First-principles data

Ta2WN3 (Cm) was studied in HSE, where its formation enthalpy equals -0.9 eV/atom. SrIn3 (R-3m, rhombohedral) was studied in HSE (remark: doubtful: it includes the strain energy of another functional's geometry), where its formation enthalpy equals -0.3 eV/atom. Within MACE-MPA-0 (machine-learned potential), CsNaLi2Sn2S4 (Cm, monoclinic) is found to have a formation enthalpy of -0.9 eV/atom. Within MACE-MPA-0+D3(BJ) (machine-learned potential), In4AlN5 (I-4m2, tetragonal) is found to have a formation enthalpy of -0.3 eV/atom. HfZrCS (P-6m2, hexagonal) was studied in PET-OMAD-S (machine-learned potential), where its formation enthalpy equals -1.5 eV/atom. Within GGA-PBEsol, Mg4Au4AlGa3 (P-43m, cubic) is found to have a formation enthalpy of -0.4 eV/atom. BaCd2F6 (Immm) was studied in GGA-PBEsol, where its formation enthalpy equals -2.7 eV/atom. Within r²SCAN, Au2InAg2Sb (P-4m2, tetragonal) is found to have a formation enthalpy of -0.1 eV/atom. TaNiSi (P-6m2) was studied in MACE-MPA-0 (machine-learned potential), where its formation enthalpy equals -0.6 eV/atom. Within PET-MAD-S 1.6 (machine-learned potential), AgGa2SbSe2 (I-4m2, tetragonal) is found to have a formation enthalpy of -0.4 eV/atom. Re2SSeTe2 (P3m1, trigonal) was studied in LDA, where its formation enthalpy equals 0.0 eV/atom. In2AlPAs2 (Cm, monoclinic) was studied in vdW-DF3-opt2, where its formation enthalpy equals -0.3 eV/atom. Within rMS-RPBEl, BaCaTe2 (R-3m, rhombohedral) is found to have a formation enthalpy of -1.8 eV/atom. TeSe2 (R-3m, rhombohedral) was studied in MS-PBEl (remark: doubtful: it includes the strain energy of another functional's geometry), where its formation enthalpy equals 0.0 eV/atom. Within rev-vdW-DF2, BaIn2O4 (I41/amd, tetragonal) is found to have a formation enthalpy of -2.0 eV/atom. Within LDA, La2NiPd (P4/mmm) is found to have a formation enthalpy of -0.4 eV/atom.